Computed values

LuTaS4 (C2/c) (uniaxial [001] strain of +1%) was studied in HSE06, where its computed band gap E_g equals 1.21 eV. Mo2CrS2Se4 (P3m1) (under biaxial strain of -3% in the (0001) plane, other dimensions fixed) was studied in HSEsol (remark: not the ground state; doubtful), where its computed band gap E_g equals 0.17 eV. Within B1WC, CdHgZn2Se4 (Cm) (+2% uniaxial strain along [100], other dimensions held) is found to have a computed band gap E_g of 1.13 eV. Pt6SnPb5 (R32) (-0.75% (0001) biaxial strain) was studied in rev-vdW-DF2, where its computed band gap E_g equals 0.00 eV. TiAl3-type VPt3 (uniaxial [110] strain of -0.75%) was studied in HSE06, where its computed band gap E_g equals 0.00 eV. ZnLaSn (I4/mmm) was studied in MS-PBEl, where its computed band gap E_g equals 0.00 eV. ZrNbSn (I4/mmm) (+2% (110) biaxial strain) was studied in HSE06, where its computed band gap E_g equals 0.00 eV. LiCu2Si (Fm-3m) was studied in HSE12s+SOC, where its computed band gap E_g equals 0.00 eV. VRu2 (Immm) (+1.6% biaxial strain in the (100) plane) was studied in MS2, where its computed band gap E_g equals 0.00 eV. cubic rubidium magnesium chloride (+1% (110) biaxial strain) was studied in PBEsol+D3, where its computed band gap E_g equals 4.26 eV. CdZn2S2Se (I-4m2) was studied in HSE06, where its computed band gap E_g equals 2.43 eV. SrLa2TiO6 (R-3) was studied in r2SCAN+rVV10, where its computed band gap E_g equals 3.60 eV. Within HSE03, RbMoF6 (R-3) is found to have a computed band gap E_g of 1.89 eV. Within LDA, ordered Si0.5Ge0.125Sn0.375 (R3m) (+1% (0001) biaxial strain) is found to have a computed band gap E_g of 0.00 eV. Mo2IrSi3 (P4/mmm) (+1% (110) biaxial strain) was studied in HSE03, where its computed band gap E_g equals 0.00 eV. Within RS-DDH, SrClBr (P2_1/m) is found to have a computed band gap E_g of 7.65 eV. ScSbSe3 (P21/m) was studied in HSE06, where its computed band gap E_g equals 1.05 eV. Li2PdO2 (Immm) was studied in PBEsol+DMFT, where its computed band gap E_g equals 1.99 eV. Within mBEEF, CdRh2Al (Fm-3m) is found to have a computed band gap E_g of 0.00 eV. CoAl3 (P6_3/mmc) was studied in HSE06, where its computed band gap E_g equals 0.00 eV. NbV3Pd8 (C2/m) was studied in r²SCAN, where its computed band gap E_g equals 0.00 eV. Within HSE03+SOC, Sn2C (I-4m2) is found to have a computed band gap E_g of 0.00 eV. Within LDA, Cd3InAlS6 (R3m) is found to have a computed band gap E_g of 0.00 eV. Within DD-RSH-CAM, CaLu2O4 (Fd-3m) is found to have a computed band gap E_g of 7.12 eV.